Computed values

| Formula | System | Theory | Remark | Result |
|---|---|---|---|---|
| O$_2$ as a molecular interstitial in an amorphous oxide with cation composition In:Ga = 1:5 | site by a void, relaxed structure for q = 0: triplet O$_2$, zero metal coordination on each O | hybrid DFT (HSE06) | a learned potential made the glass; not checked against measurements, and a related check on crystals missed; one site in one model; includes a lasting rearrangement of the glass | effective U of the defect 0.36 eV |
| a Ga dangling bond (backed by two As and one O) near the interface of Al2O3 on Ga-terminated GaAs(001) | 0.5 Å into the GaAs from interface 2, the lower cation-terminated (001) face of GaAs against Al2O3 | HISS | one site in one model; the same calculation in HSE06 failed its lab check on Si and SiC | effective correlation energy U for defect charge q = 0 0.30 eV |
| nitrogen substituting for oxygen in amorphous indium gallium zinc oxide (In:Ga:Zn = 2:3:1) | O site, d(Ga–O) = 1.85, 2.02 Å and d(In–O) = 2.09 Å in the defect-free cell | DFT (r2SCAN) | a learned potential made the glass; not checked against measurements, and a related check on crystals missed; a single hole may be bound too weakly; one site in one model; includes a lasting rearrangement of the glass | effective U of the defect -0.03 eV |
| near-interface Si dangling bond with three Si neighbours in Hf$_{0.5}$Zr$_{0.5}$O$_2$/SiO$_2$/Si(001) | in the silicon layer, 0.7 Å away from interface 4 with SiO$_2$, bottom (001) face | TASK | one site in one model; the same calculation in HSE06 failed its lab check | effective correlation energy U for defect charge q = 0 0.96 eV |
| O$_2$ as a molecular interstitial in an amorphous oxide with cation composition In:Zn = 5:1 | at a site beside a void where it rests at charge 0 as a triplet O2 molecule, with O bonded to In at 2.37 Å, In at 2.44 Å, and O bonded to no metal | HSE06 (relaxed in HSE06) | a learned potential made the glass; not checked against measurements, and a related check on crystals missed; one site in one model; includes a lasting rearrangement of the glass | effective U of the defect 0.62 eV |
| N on O's site in amorphous In-Ga-Zn oxide (In:Ga:Zn = 2:2:1) | at an O site originally bonded to Ga at 1.86 Å, In at 2.09 Å, In at 2.23 Å | HISS | a learned potential made the glass; not checked against measurements, and a related check on crystals missed; a single hole may be bound too weakly; one site in one model; includes a lasting rearrangement of the glass | effective U of the defect 0.84 eV |
| near-interface V_O at the 4H-SiC(11$\bar{2}$0)/SiO$_2$ interface | layer: amorphous SiO$_2$, distance from interface 2: 4.0 Å, bonded atoms: 2 Si | HISS | one site in one model; not converged with the cell's size; the same calculation in HSE06 missed its lab check | effective correlation energy U for defect charge q = +1 -0.71 eV |
| interstitial H near the a-Al$_2$O$_3$/a-In$_3$GaZn$_2$O$_8$ interface | 0.2 Å from interface 2 in a-Al$_2$O$_3$, bonded to 1 O for q = +1 and to 1 Ga for q = -1 | HISS | one site in one model; the H stays a proton, with its electrons on the stack's own atoms; the same calculation in HSE06 missed its lab check | effective correlation energy U for defect charge q = 0 -2.69 eV |